DFT results

formula  symmetry  functional  enthalpy of formation [eV atom⁻¹]
tetragonal Sc4Ti4Si3Ge  I4mm  PET-OMat-S (machine-learned potential)  -0.7